First-principles data

gas-phase dissociative ionization e⁻ + Hdmamp → (CH3)2NCH2C(CH3)2⁺ (rearranged) + OH + 2 e⁻, parent molecule: 1-dimethylamino-2-methyl-2-propanol; PBE0-D3(BJ)//ωB97X-D3(BJ); 0 K thermochemical threshold energy 9.33 eV